Within r²SCAN on r²SCAN+rVV10 geometries, a C atom (in C4H10AlO; bonded to 3 H and C; one of 2 alike) of the adsorbed product of the step Si-H* + AlMe2(OiPr) → Si-AlMe(OiPr)* + CH4 on Si(100)-(2×1) with the dangling bond of every dimer atom saturated by one H (coverage 0.85 per nm²) (remark: the product may have lower forms) is found to have a Bader atomic charge q(C) in the electronic ground state of -0.01 e, a Bader atomic charge q(C) in the core-hole final state, hole charge counted of -1.11 e, a screening electrons gained by the adsorbate with the core hole (Bader count, which overstates charge transfer) of 0.11 and a range of initial-state C 1s core-level shifts among like atoms (max − min) of 0.05 eV.
Within r²SCAN on r²SCAN+rVV10 geometries, a C atom (in C5H5Ru; bonded to H, 2 C and Ru; one of 5 alike) of the adsorbed product of the step N-H* + RuCp2 → N-Ru(C5H5)* + CpH on β-Si$_3$N$_4$(0001) surface with 6.0 NH$_2$ and 6.0 NH groups per nm² (coverage 0.67 per nm²) (remark: the product may have lower forms) is found to have a Bader atomic charge q(C) in the electronic ground state of -0.12 e, a Bader atomic charge q(C) in the core-hole final state, hole charge counted of -1.18 e, a screening electrons gained by the adsorbate with the core hole (Bader count, which overstates charge transfer) of 0.30 and a range of initial-state C 1s core-level shifts among like atoms (max − min) of 0.18 eV.
Within r²SCAN on r²SCAN+rVV10 geometries, a C atom (bonded to 2 H, C and Ga; one of 3 alike) of intact adsorbed GaEt3 on α-cristobalite SiO$_2$(101) with 4.9 Q³ silanols/nm² (coverage 0.61 per nm²) is found to have a Bader atomic charge q(C) in the electronic ground state of -0.30 e, a Bader atomic charge q(C) in the core-hole final state, hole charge counted of -1.15 e, a screening electrons gained by the adsorbate with the core hole (Bader count, which overstates charge transfer) of 0.07 and a range of initial-state C 1s core-level shifts among like atoms (max − min) of 0.33 eV.
Within r²SCAN on r²SCAN+rVV10 geometries, a C atom (in C4H10Ga; bonded to 2 H, C and Ga) of reacted GaEt3 (split into C4H10Ga (on W) and C2H5 (on W)) on bare W(110) (coverage 0.88 per nm²) (remark: other products may be lower) is found to have a Bader atomic charge q(C) in the electronic ground state of -0.30 e, a Bader atomic charge q(C) in the core-hole final state, hole charge counted of -1.15 e and a screening electrons gained by the adsorbate with the core hole (Bader count, which overstates charge transfer) of 0.69.
A C atom (in C4H10AlO; bonded to 3 H and Al) of reacted AlMe2(OiPr) (split into C4H10AlO (on Mo) and CH3 (on Mo)) on bare Mo(110) (coverage 0.89 per nm²) was studied in r²SCAN on r²SCAN+rVV10 geometries (remark: other products may be lower; the hole is probably overscreened in this small cell; a charge-transfer final state, so the main line may lie higher), where its Bader atomic charge q(C) in the core-hole final state, hole charge counted equals -1.36 e and its screening electrons gained by the adsorbate with the core hole (Bader count, which overstates charge transfer) equals 0.81.
Within r²SCAN on r²SCAN+rVV10 geometries, a C atom (in C2H6GaO; bonded to 2 H, C and Ga) of the adsorbed product of the step O-GaEt2* + H2O → O-GaEt(OH)* + C2H6 (earlier: GaEt3 binds at O-H and loses Et as C2H6) on amorphous InGaZnO$_4$ surface at a coverage of 6.9 OH per nm² (coverage 0.86 per nm²) (remark: one small patch, and a learned potential made the glass; the surface is metastable, as it has a lower form; the product may have lower forms) is found to have a Bader atomic charge q(C) in the electronic ground state of -0.30 e, a Bader atomic charge q(C) in the core-hole final state, hole charge counted of -1.17 e and a screening electrons gained by the adsorbate with the core hole (Bader count, which overstates charge transfer) of 0.22.
Within r²SCAN on r²SCAN+rVV10 geometries, a C atom (bonded to 2 F and C, and to Ir of the surface) of intact adsorbed hexafluorobutadiene on Ir(111), with a quarter layer of O in fcc hollows (2×2) (coverage 0.98 per nm²) (remark: at best metastable, as a reacted form is lower; a bond of the surface opens) is found to have a Bader atomic charge q(C) in the electronic ground state of 1.17 e, a Bader atomic charge q(C) in the core-hole final state, hole charge counted of 0.33 e and a screening electrons gained by the adsorbate with the core hole (Bader count, which overstates charge transfer) of 0.87.
Within r²SCAN on r²SCAN+rVV10 geometries, a C atom (in C4H12NSi; bonded to 3 H and Si; C-Si 1.86 Å) of the adsorbed product of the step SiMe2(NMe2)2 → SiMe2(NMe2)* + NMe2* on clean α-Al$_2$O$_3$(0001) slab (coverage 0.73 per nm²) (remark: the product may have lower forms) is found to have a Bader atomic charge q(C) in the electronic ground state of -0.76 e, a Bader atomic charge q(C) in the core-hole final state, hole charge counted of -1.42 e and a screening electrons gained by the adsorbate with the core hole (Bader count, which overstates charge transfer) of 0.10.